First-principles data

GGA-PBEsol gives tetragonal Ag2ZnPbS4 (I-4) an incompressibility of 63 GPa.
SevenNet-0 (machine-learned potential) predicts that monoclinic BaSr3Ag4Se6 (Cm) has a ΔHf of -1.21 eV per atom.